DFT results

Q: What does LDA give for Mg2TiGeO6 (space group R3, No. 146)?
A: The volume per atom is 10 Å^3/atom.